With PET-MAD-S 1.6 (machine-learned potential), we obtain for BaAg$_{2}$TiSe$_{4}$ [No. 23] ((001) in-plane biaxial strain of -1%) an energy relative to the unstrained cell of 1.019 meV/atom and a mean in-plane stress, positive in tension of -0.584 GPa.